HSE12s gives the Nb5Mo4Cu (110) surface [P4/mmm] (9.1 Å thick layer) (remark: doubtful: it includes the strain energy of another functional's geometry) a surface energy of 2.67 J/m^2.
LDA gives the Zr2Ti3Ge4 (010) surface [P21/c] (10.3 Å thick layer) (remark: doubtful: it includes the strain energy of another functional's geometry) a surface energy of 2.41 J/m^2.
r2SCAN+SOC gives the (100) surface of BaZn2Sb2 [P4/nmm] (12.6 Å film) (remark: doubtful: it includes the strain energy of another functional's geometry) a surface energy of 0.40 J/m^2.
PBEsol predicts that the (11-20) surface of CsKCd2P2 [P-3m1] (6.6 Å film) has a surface energy of 0.51 J/m^2.
r²SCAN predicts that the Mg3TaPd4 (110) surface [P4/mmm] (8.3 Å thick layer) has a surface energy of 1.51 J/m^2.
r²SCAN gives the Ba5Mg (100) surface [C2/m] (20.5 Å thick layer) a surface energy of 0.31 J/m^2.
MACE-MPA-0 (machine-learned potential) predicts that the (11-20) surface of ScPdGa [P-6m2] (8.7 Å film) has a surface energy of 1.32 J/m^2.
PBEsol gives the Sc3RhNi2Sn3 (10-10) surface [P-62m] (18.8 Å thick layer) a surface energy of 1.68 J/m^2.
MACE-MPA-0 (machine-learned potential) predicts that the WMoIrAg (010) surface [Pmm2] (6.7 Å thick layer) has a surface energy of 1.90 J/m^2.
MACE-MPA-0 (machine-learned potential) predicts that the MgIn2P2 (10-10) surface [P63/mmc] (13.6 Å thick layer) has a surface energy of 0.80 J/m^2.
HSE06 predicts that the La4GeSb (001) surface [P21/m] (8.6 Å thick layer) (remark: doubtful: it includes the strain energy of another functional's geometry) has a surface energy of 0.89 J/m^2.
HSE06 predicts that the (100) surface of MnFeAl2 [I-4m2] (5.4 Å film) (remark: doubtful: it includes the strain energy of another functional's geometry) has a surface energy of 1.61 J/m^2.
AM05 predicts that the (10-10) surface of rhombohedral BaBiO3 [R-3] (5.3 Å film) (remark: doubtful: it includes the strain energy of another functional's geometry) has a surface energy of 0.82 J/m^2.
HSE06 gives the ordered AlP0.4As0.4Sb0.2 (11-20) surface [R3m] (4.0 Å thick layer) a surface energy of 0.61 J/m^2.
PBEsol predicts that the Ag3PTe4 (100) surface [Pmn21] (17.3 Å thick layer) has a surface energy of 0.24 J/m^2.
PET-OMAD-S (machine-learned potential) predicts that the (100) surface of Sr2SnSb2 [P4/mbm] (4.1 Å film) has a surface energy of 0.54 J/m^2.